DFT results

Within transition-state theory on ωB97M-V//r2SCAN+rVV10, the etch step SOCl2(g) → Cl (on 1 Hf) + SOCl (on 1 Hf and 1 O), with the surface's O-Hf formed, and Hf-O parted (SOCl2 breaking its S-Cl bond) on amorphous HfO2 with an unpassivated surface (surface unit cell of 1.19 nm²) (remark: not checked against measurements; one patch of a glass that a learned potential made) is found to have a log10 of the rate constant (s⁻¹) from the adsorbed state at 25 °C of 4.4, a log10 of the rate constant (s⁻¹) from the adsorbed state at 250 °C of 7.7 and a log10 of the rate constant (s⁻¹) from the adsorbed state at 600 °C of 9.4.